{"compound": "LiAlSiO4", "space_group": "Pc, #7", "method": "hybrid DFT (HSE06)", "computed band gap E_g [eV]": 7.03}
{"compound": "lanthanum tantalum boride (LaTa4B4)", "space_group": "Immm, #71", "method": "DFT-PBE", "total magnetic moment per atom [Bohr magnetons per atom]": 0.00}
{"compound": "lanthanum manganese vanadium oxide (LaMn3V4O12)", "space_group": "Im-3, #204", "method": "DFT (r2SCAN)", "cell volume per atom [Å³ per atom]": 10.3}
{"compound": "CaZrTeO6", "space_group": "P312, #149", "method": "hybrid DFT (HSE06)", "computed band gap E_g [eV]": 4.56}
{"compound": "NiSbTe", "space_group": "P213", "method": "DFT (r2SCAN)", "computed band gap E_g [eV]": 0.00}
{"compound": "cobalt niobium nitride (Co3NbN4)", "space_group": "P-43m, #215", "method": "DFT (r2SCAN)", "total magnetic moment per atom [Bohr magnetons per atom]": 0.26}
{"compound": "iron chromium bromide (Fe2CrBr6)", "space_group": "Pnnm, #58", "method": "r2SCAN+U+rVV10", "maximum altermagnetic spin splitting [eV]": 0.31, "avg. altermagnetic splitting ΔE_avg [eV]": 0.088, "altermagnetic (AM) stabilisation energy ΔE = min(E_non-AM) − min(E_AM) [meV per magnetic atom]": 7.1}
{"compound": "wurtzite ZnS", "method": "G0W0@r2SCAN (with r2SCAN's spin-orbit coupling added)", "computed difference between the direct and fundamental band gaps (G0W0+SOC) [eV]": 0.00}
{"compound": "La2ICl2", "space_group": "C2/m, #12", "method": "a fit to the RPA's screening (on r2SCAN's bands)", "range-separation parameter [Å⁻¹]": 1.18}
{"compound": "AcIn3 intermetallic", "space_group": "Pm-3m, #221", "method": "DFT (r2SCAN)", "G [GPa]": 25.3, "E-modulus [GPa]": 65}
{"compound": "Cd2ICl", "space_group": "P3m1", "method": "r2SCAN+rVV10", "ρ [g/cm3]": 5.03, "energy relative to competing phases [meV/atom]": 97, "cohesive energy [eV/atom]": 2.06}
{"compound": "Rb2V2OS2", "space_group": "I4/mmm, #139", "method": "DFT (r2SCAN)", "formation enthalpy [eV/atom]": -1.50}
{"compound": "lithium barium gold antimonide (LiBa2AuSb2)", "space_group": "P-6m2, #187", "method": "r2SCAN+rVV10", "ρ [g/cm3]": 6.45, "energy relative to competing phases [meV/atom]": 5, "cohesive energy [eV/atom]": 3.68}
{"compound": "ClF·HF", "space_group": "P2_1, #4", "method": "r2SCAN+D4", "formation enthalpy [eV/atom]": -1.01}
{"compound": "NdOI", "space_group": "P4/nmm, #129", "method": "DFT-PBE", "remark": "4f levels left out", "computed direct gap E_g^dir [eV]": 3.94}
{"compound": "YCuOSe", "space_group": "R-3m", "method": "r2SCAN+rVV10", "formation enthalpy [eV/atom]": -2.18}
{"compound": "PtBS3", "space_group": "R-3, #148", "method": "DFT (r2SCAN)", "ρ [g/cm3]": 5.68, "energy relative to competing phases [meV/atom]": 54, "cohesive energy [eV/atom]": 4.59}
{"compound": "copper indium iodide (CuInI2)", "space_group": "I4/mcm, #140", "method": "r2SCAN+rVV10", "computed band gap E_g [eV]": 0.32}
{"compound": "Ca2CO4", "space_group": "Pnma", "method": "hybrid DFT (HSE06)", "computed direct gap E_g^dir [eV]": 7.12, "ρ [g/cm3]": 3.53, "energy relative to competing phases [meV/atom]": 104}
{"compound": "ErZnF5", "space_group": "P21/m", "method": "hybrid DFT (HSE06)", "remark": "4f levels left out", "computed direct gap E_g^dir [eV]": 7.26}
{"compound": "lanthanum yttrium copper oxide (La2YCu3O8)", "space_group": "P4/mmm, #123", "method": "DFT (r2SCAN)", "total magnetic moment per atom [Bohr magnetons per atom]": 0.00}
{"compound": "thallium titanium fluoride (TlTi2F7)", "space_group": "Cmmm, #65", "method": "hybrid DFT (HSE06)", "computed band gap E_g [eV]": 3.16}
{"compound": "MgB2O4", "space_group": "P21", "method": "r2SCAN0", "cell volume per atom [Å³ per atom]": 7.8}
{"compound": "cesium thallium aluminum fluoride (Cs2TlAlF6)", "space_group": "Fm-3m, #225", "method": "G0W0@r2SCAN (with r2SCAN's spin-orbit coupling added)", "computed lowest direct G₀W₀ quasiparticle gap including SOC [eV]": 8.63, "computed difference between the direct and fundamental band gaps (G0W0+SOC) [eV]": 0.39}